First-principles data

formula  symmetry  functional  unit-cell parameter a [Å]  lattice parameter b [Å]  cell length c [Å]  volumetric mass density [g/cm³]  mean nearest-neighbor separation [Å]  average distance d_avg from Ga to the 4 nearest atoms [Å]
In4GaP3Sb2  Imm2  HSE06 hybrid DFT  4.282  4.301  30.42  5.130  2.603  2.559